Simulation summary

| Formula | Symmetry | Theory | Result |
|---|---|---|---|
| F2Mg | No. 74 | r2SCAN + SOC | valence spin splitting 0.00 meV; valence spin splitting coefficient α 0.00 eV Å; conduction spin splitting 0.00 meV; conduction spin splitting coefficient α 0.00 eV Å |
| Ca5In2Sb6 | No. 55 | r2SCAN + SOC | valence spin splitting 0.00 meV; valence spin splitting coefficient α 0.00 eV Å; conduction spin splitting 0.00 meV; conduction spin splitting coefficient α 0.00 eV Å |
| Cs2H6O6Pb | No. 148 | r2SCAN + SOC | valence spin splitting 0.00 meV; valence spin splitting coefficient α 0.00 eV Å; conduction spin splitting 0.00 meV; conduction spin splitting coefficient α 0.00 eV Å |
| Br6Cs2IrLi | No. 164 | r2SCAN + SOC | valence spin splitting 0.00 meV; valence spin splitting coefficient α 0.00 eV Å; conduction spin splitting 0.00 meV; conduction spin splitting coefficient α 0.00 eV Å |
| Au2O2(SO4) | Pc | r2SCAN + SOC | valence spin splitting 0.00 meV; conduction spin splitting 6 meV |
| BeKP | No. 62 | r2SCAN + SOC | valence spin splitting 0.00 meV; valence spin splitting coefficient α 0.00 eV Å; conduction spin splitting 0.00 meV; conduction spin splitting coefficient α 0.00 eV Å |
| C3H6N8O3 | No. 14 | r2SCAN + SOC | valence spin splitting 0.00 meV; valence spin splitting coefficient α 0.00 eV Å; conduction spin splitting 0.00 meV; conduction spin splitting coefficient α 0.00 eV Å |
| Bi2CoRhTi2 | No. 6 | r2SCAN + SOC | valence spin splitting 0.00 meV; valence spin splitting coefficient α 0.09 eV Å; conduction spin splitting 15 meV; conduction spin splitting coefficient α 0.13 eV Å |
| C5H3Br2N | Pnma | r2SCAN + SOC | valence spin splitting 0.00 meV; valence spin splitting coefficient α 0.00 eV Å; conduction spin splitting 0.00 meV; conduction spin splitting coefficient α 0.00 eV Å |
| CsTl2ZnBr5 | I4/mcm | r2SCAN + SOC | valence spin splitting 0.00 meV; valence spin splitting coefficient α 0.00 eV Å; conduction spin splitting 0.00 meV; conduction spin splitting coefficient α 0.00 eV Å |
| Br4PbSr | No. 12 | r2SCAN + SOC | valence spin splitting 0.00 meV; valence spin splitting coefficient α 0.00 eV Å; conduction spin splitting 0.00 meV; conduction spin splitting coefficient α 0.00 eV Å |
| BaF8Sn2Zn | No. 2 | r2SCAN + SOC | valence spin splitting 0.00 meV; valence spin splitting coefficient α 0.00 eV Å; conduction spin splitting 0.00 meV; conduction spin splitting coefficient α 0.00 eV Å |